Simulation summary

Q: What does DFT (LDA) give for BaSrCaSiCl2 in Imm2 (remark: doubtful: it includes the strain energy of another functional's geometry)?
A: The energy of mixing from Ba2SrSiCl2 and SrCa2SiCl2 in the Immm structure is 25.05 meV/atom.